Computed values

Q: What does DFT-PBE give for monoclinic SnAl6ZnN8 (Pm, #6) (remark: without LO-TO splitting)?
A: The highest zone-center phonon is 740 cm⁻¹.

Task: estimate the GFN1-xTB (tight binding) result for ZrTi3S8 (C222) (remark: without LO-TO splitting).
Answer: highest zone-center phonon 408 cm⁻¹

Q: What does DFT-PBEsol give for Sc2AlN3 (P-3m1) (at 3 GPa) (remark: without LO-TO splitting)?
A: The highest zone-center phonon is 708 cm⁻¹.

Q: What does PET-OMat-S+D3(BJ) (machine-learned potential) give for a sheet of InGaSe2 (remark: without LO-TO splitting)?
A: The highest zone-center phonon is 263 cm⁻¹.